Simulation summary

AM05 gives a (0001) film of Ti (about 12 Å thick, with Ta for the outermost Ti) a calculated bandgap energy of 0.0 eV.

revTPSS predicts that the rhombohedral AgLiCl₂ (10-10) surface [R-3m] (8.6-Å-thick slab) has an electron affinity χ of 3.8 eV.

DFT (PBE) predicts that monoclinic Ni₃In₂Sb₂ [Cm] has a mean density of states in a window of roughly ±0.2 eV centred on E_F of 0.463 states/eV per atom.

DFT (LDA) gives the (11-20) surface of 15R-ZnS [R3m] (7.7 Å film) an electron affinity χ of 3.8 eV. Experimentally, ZnS (zincblende, F-43m) has an electron affinity of 3.9 eV.

DFT (PBE) predicts that a sheet of W3Te2S4 has an E_form of -0.6 eV atom⁻¹.

DFT (LDA) predicts that the trigonal InBSb₂ (11-20) surface [P3m1] (6.1-Å-thick slab) (remark: doubtful) has a work function φ of 4.0 eV.

PBE0@PBE predicts that the rock-salt AgCl (001) surface [Fm-3m] (16.6-Å-thick slab) has a calculated E_g (direct) of 4.571 eV. As measured, bulk AgCl (Fm-3m) has a smallest direct gap of 5.15 eV.

MACE-MPA-0 (machine-learned potential) predicts that rhombohedral TaW₂N₃ [R32] has a V/N of 10 Å3/atom.

hybrid DFT (HSE06) gives monoclinic Al₂Ga₂PBi₂Sb [C2] a calculated bandgap energy of 0.7 eV.

DFT (PBEsol) gives the hexagonal ZrNiAl (10-10) surface [P-62m] (11.8-Å-thick slab) a mean density of states in a window of roughly ±0.2 eV centred on E_F of 0.691 states/eV per atom.

DFT (PBEsol) gives the monoclinic Y₅Ru₂ (001) surface [C2/c] (10.7-Å-thick slab) a work function φ of 3.3 eV.

DFT (PBE) predicts that the (10-10) surface of Na2AgSn [P63/mmc] (4.2 Å film) has an avg. NN distance r_NN of 2.930 angstrom, a distance between the top and bottom atomic planes of the slab of 3.223 angstrom and a smallest interatomic separation of 2.718 angstrom.